BaRhAgIn2 (space group I4mm) by PBE (remark: doubtful: it includes the strain energy of another functional's geometry) -> E_f -0.30 eV atom⁻¹
SrFe₃Ge₄O₁₂ (space group C2, No. 5) by PBE+U -> E_f -2.10 eV atom⁻¹